DFT results

r2SCAN run on cubic Sr2ScTaO6 (Fm-3m, No. 225) finished: magnetic moment per atom = 0.00 μB per atom
r2SCAN+rVV10 run on Ca2Ni3O6 (C2/m) finished: magnetic moment per atom = 0.00 μB per atom
r2SCAN run on SrCaCo2O5 (Pmmm) finished: magnetic moment per atom = 0.00 μB per atom
PBE run on monoclinic CsB3S5 (C2, No. 5) finished: magnetic moment per atom = 0.00 μB per atom
r2SCAN run on tetragonal KFeAs (P4/nmm, No. 129) finished: magnetic moment per atom = 0.00 μB per atom
PBE run on rhombohedral LiVF3 (R-3c, No. 167) finished: magnetic moment per atom = 0.60 μB per atom
r2SCAN run on Rb2Pb2O3 (I213) finished: magnetic moment per atom = 0.00 μB per atom
r2SCAN run on monoclinic Cs2MnO3 (C2/m, No. 12) finished: magnetic moment per atom = 0.00 μB per atom
r2SCAN run on Li7Mn4N8 (P3m1) (remark: the magnetic order is undecided) finished: magnetic moment per atom = 0.58 μB per atom
r2SCAN+D4 run on ZrCl2 (Pmmn) finished: magnetic moment per atom = 0.00 μB per atom
PBE run on orthorhombic Sc4ZrAlSi4 (Amm2, No. 38) finished: magnetic moment per atom = 0.00 μB per atom
r2SCAN run on orthorhombic CeNi4Al (Cmmm, No. 65) finished: magnetic moment per atom = 0.06 μB per atom
r2SCAN run on tetragonal LuNi2B2C (lutetium nickel borocarbide) (I4/mmm, No. 139) finished: magnetic moment per atom = 0.00 μB per atom
PBE run on cubic HfNiB (F-43m, No. 216) finished: magnetic moment per atom = 0.00 μB per atom
r2SCAN+rVV10 run on PbReO4Cl (P63/m) finished: magnetic moment per atom = 0.00 μB per atom
r2SCAN run on cubic KBe4SbO7 (F-43m, No. 216) finished: magnetic moment per atom = 0.00 μB per atom